r²SCAN+rVV10 run on C4H12Cl4FeP (P63mc) finished: largest local spin moment inside an integration sphere = 3.78 μ_B, energy change from the most favourable altermagnetic order to the most favourable competing order = -4.2 meV per magnetic atom
r2SCAN run on Sc-Co-Ga compound Sc2Co4Ga3 (Cmce, no. 64) finished: largest local spin moment inside an integration sphere = 1.41 μ_B, energy change from the most favourable altermagnetic order to the most favourable competing order = -109 meV per magnetic atom
r²SCAN+U run on MgVF4 (Cmmm) finished: largest local spin moment inside an integration sphere = 2.28 μ_B
r2SCAN run on Fe2NiGe2 (iron nickel germanide) (Pmma, no. 51) finished: largest local spin moment inside an integration sphere = 2.40 μ_B, energy change from the most favourable altermagnetic order to the most favourable competing order = -210 meV per magnetic atom